Formula	System	Theory	Remark	ΔEB(O 1s, initial state) with respect to the pristine-film O average [eV]	Initial-state oxygen 1s core-electron binding energy minus that of the same atom without the defect [eV]
amorphous InGaZnO₄ (a-InGaZnO₄)	O atom (bonded to 4 Zn; 3.06 Å from the defect) at an O vacancy (charge +2; the missing O was bonded to 1 In, 1 Ga and 1 Zn; nearest metals Zn at 2.3 Å, In at 2.6 Å, Ga at 2.7 Å, Zn at 3.2 Å and In at 3.4 Å)	r²SCAN	not checked against measurements; a learned potential made the glass; without the cell's charged background, about 0.2 eV higher per unit of positive charge; with the core hole its sign may differ	0.25	0.06